compound, space group, method, "electrons per atom (filled shells, Ti 3d)", "band centre from the Fermi level (filled shells, Ti 3d) [eV]", "electrons per atom (filled shells, Sb 5s)", "band centre from the Fermi level (filled shells, Sb 5s) [eV]", "electrons per atom (filled shells, Sb 5p)", "band centre from the Fermi level (filled shells, Sb 5p) [eV]"
Ti6Sb2N, P-3m1, r²SCAN, 3.0, -1.62, 1.5, -10.77, 3.8, -4.14